Computed values

PET-OMat-S (machine-learned potential) predicts that WV2TaC4 (R3m) (remark: without LO-TO splitting) has a top optical phonon of 669 cm⁻¹.
DFT-PBEsol predicts that MgScCu2 (P63/mmc, No. 194) (remark: without LO-TO splitting) has a top optical phonon of 302 cm⁻¹.